Simulation summary

TM run on Heusler HfNi2Al, (110) facet, d_slab = 6.4 Å finished: mean density of states in a window of roughly ±0.2 eV centred on E_F = 0.558 states/eV per atom
HSEsol run on tetragonal SrPdSi3 (I4mm), (100) facet, d_slab = 10.7 Å (remark: doubtful: it includes the strain energy of another functional's geometry) finished: surface energy per unit area = 0.96 J/m2